{"compound": "additional B atom in a-WSi₂", "system": "in one cell, at the highest saddle of the easiest endless path, with nearby atoms Si 1.96, Si 2.03, W 2.16, W 2.28, W 2.50 Å away, without zero-point energy", "method": "RPBE on rescaled r²SCAN geometries", "remark": "not checked against measurements; for H in metallic glasses such barriers are mostly above the measured ones; a learned potential made the glass", "activation energy for B permeation per atom, with respect to α-rhombohedral B [eV]": 1.66}
{"compound": "an extra F atom in amorphous Ru37Ta37N26", "system": "in one cell, at the highest saddle of the easiest endless path, with nearby atoms Ta 2.07, Ta 2.12, Ru 2.17 Å away, without zero-point energy", "method": "RPBE on rescaled r²SCAN geometries", "remark": "not checked against measurements; for H in metallic glasses such barriers are mostly above the measured ones; a learned potential made the glass", "permeability activation energy E_Φ per atom referenced to F₂(g) [eV]": 0.09}
{"compound": "additional N atom in a-Al₆₀Ti₄₀", "system": "mean of the supercells, without zero-point correction", "method": "r2SCAN", "remark": "not checked against measurements; for H in metallic glasses such barriers are mostly above the measured ones; a learned potential made the glass", "permeability activation energy E_Φ per atom referenced to N₂(g) [eV]": -1.00, "diffusion barrier [eV]": 1.96}
{"compound": "additional Ar atom in a-TaN", "system": "mean of the supercells, without zero-point correction", "method": "RPBE on rescaled r²SCAN geometries", "remark": "not checked against measurements; a saddle's energy may be too low, if the glass itself settled; leaves out a cell with no converged saddle; for H in metallic glasses such barriers are mostly above the measured ones; a learned potential made the glass", "solution energy plus diffusion barrier per atom, from Ar gas [eV]": 8.86, "diffusion barrier [eV]": 5.04}
{"compound": "additional Cl atom in a-Ta₅₀C₂₅N₂₅", "system": "mean of the supercells, without zero-point correction", "method": "RPBE on rescaled r²SCAN geometries", "remark": "not checked against measurements; for H in metallic glasses such barriers are mostly above the measured ones; a learned potential made the glass", "permeability activation energy E_Φ per atom referenced to Cl₂(g) [eV]": 4.08}
{"compound": "additional Cl atom in a-W₂N", "system": "mean of the supercells, without zero-point correction", "method": "RPBE on rescaled r²SCAN geometries", "remark": "not checked against measurements; a cell of the glass isn't fully settled; the settled glass's own saddles weren't calculated, which makes the barrier unsure; an unconverged hop may be higher; the glass itself settled at a saddle, which makes this unsure; leaves out a cell with no converged saddle; for H in metallic glasses such barriers are mostly above the measured ones; a learned potential made the glass", "permeability activation energy E_Φ per atom referenced to Cl₂(g) [eV]": 4.13}
{"compound": "additional N atom in a-Ru₇₀Ta₃₀", "system": "in one cell, at the highest saddle of the easiest endless path, with nearby atoms Ru 1.94, Ru 2.00, Ru 2.00, Ta 2.27, Ta 2.46, Ta 2.60 Å away, without zero-point energy", "method": "r2SCAN", "remark": "not checked against measurements; for H in metallic glasses such barriers are mostly above the measured ones; a learned potential made the glass", "permeability activation energy E_Φ per atom referenced to N₂(g) [eV]": 0.65, "diffusion barrier [eV]": 1.82}
{"compound": "additional N atom in a-W₆₄B₂₀N₁₆", "system": "saddle point that sets the percolation threshold energy in one cell, nearby W at 1.98, 2.00 and 2.12 Å, not ZPE-corrected", "method": "PBEsol on rescaled r²SCAN geometries", "remark": "not checked against measurements; a cell of the glass isn't fully settled; the settled glass's own saddles weren't calculated, which makes the barrier unsure; exchange with the host's own atoms wasn't searched, and may be easier; for H in metallic glasses such barriers are mostly above the measured ones; a learned potential made the glass", "permeability activation energy E_Φ per atom referenced to N₂(g) [eV]": 0.90}